DFT (PBEsol) gives Mg substituting for Cu at the Σ5 (310)[001] symmetric tilt grain boundary in fcc Cu (one Mg atom per 0.20 nm² of boundary, pulled along its normal at 0 K with the lateral lattice held, 40-site bicrystal 3.6 Å across at its narrowest with boundaries 12 Å apart) (remark: not checked against measurements; usually a few % past an instability) an ideal tensile strength (the highest normal stress) of 16.2 GPa.